Calculations on body-centered tetragonal In with optB88-vdW yield a density of states within about 0.2 eV of the Fermi level of 0.476 states/eV per atom, a mean Fermi velocity of 13.63 10⁵ m/s, a shear modulus (Hill average) of 2.94 GPa, a Young's modulus (Hill average) of 8.55 GPa, an elastic constant C11 of 33.46 GPa and an elastic constant C12 of 32.55 GPa. Measurements on In (I4/mmm) find a shear modulus of 3.68 GPa (A6), a Young's modulus of 10.6 GPa (tetragonal (tI2), 298 K), a C11 of 45.35 GPa (bct, single crystal, 300 K) and a C12 of 39.5 GPa (single crystal, 293 K).
With PBEsol, we obtain for Ni3Au3Sn2 (Pm) (-0.8% biaxial strain in the (001) plane) a density of states within about 0.2 eV of the Fermi level of 0.512 states/eV per atom, an energy relative to the unstrained cell of 0.325 meV/atom and a mean in-plane stress, positive in tension of -0.532 GPa.
Calculations on tetragonal NbRhNi2 (P4/mmm, #123) with r2SCAN+rVV10 yield a density of states within about 0.2 eV of the Fermi level of 0.422 states/eV per atom and a mean Fermi velocity of 2.557 10⁵ m/s.
Calculations on tetragonal TiAgSi2 (P4/nmm, #129) (on the lattice of HfAgSi2) with OFR2 yield a density of states within about 0.2 eV of the Fermi level of 0.534 states/eV per atom.
Calculations on HfZrNi4Si4 (Cmmm) with LDA yield a density of states within about 0.2 eV of the Fermi level of 0.580 states/eV per atom.
Calculations on Ba3BiAs4 (Immm) (+2.25% uniaxial strain along [001], other dimensions held) with BEEF-vdW (remark: doubtful) yield a density of states within about 0.2 eV of the Fermi level of 0.356 states/eV per atom.
Calculations on orthorhombic V3MnIr4 (Cmmm, #65) with optPBE-vdW (remark: doubtful) yield a density of states within about 0.2 eV of the Fermi level of 0.863 states/eV per atom, a spin polarisation near the Fermi level of -13.22 % and a largest spin moment on one atom of 2.326 μB.
Calculations on cubic ReMn2Ga (Fm-3m, #225) with WC (remark: doubtful: the average over energy may be far from the value at the Fermi level itself, and can even change the other way) yield a density of states within about 0.2 eV of the Fermi level of 0.668 states/eV per atom.
Calculations on tetragonal NbPt3 (I4/mmm, #139) with r2SCAN yield a density of states within about 0.2 eV of the Fermi level of 0.483 states/eV per atom and a mean Fermi velocity of 4.881 10⁵ m/s.
With PBEsol, we obtain for rhombohedral Si3Ge6C (R3m, #160) (+2% uniaxial strain along [0001]) a density of states within about 0.2 eV of the Fermi level of 0.077 states/eV per atom, an energy relative to the unstrained cell of 4.206 meV/atom and a uniaxial stress, positive in tension of 3.452 GPa.
With rVV10, we obtain for monoclinic SiMnSe4 (C2/m, #12) (on the lattice of TiMnSe4) a density of states within about 0.2 eV of the Fermi level of 0.241 states/eV per atom, a spin polarisation near the Fermi level of -0.94 %, a shear modulus (Hill average) of 15.08 GPa, a Young's modulus (Hill average) of 39.19 GPa, a largest spin moment on one atom of 2.864 μB and a Poisson's ratio (Hill average) of 0.299.
With r2SCAN, we obtain for Ta3Ir3Ge2Si (P-62m) (remark: doubtful: the average over energy may be far from the value at the Fermi level itself, and can even change the other way) a density of states within about 0.2 eV of the Fermi level of 0.783 states/eV per atom.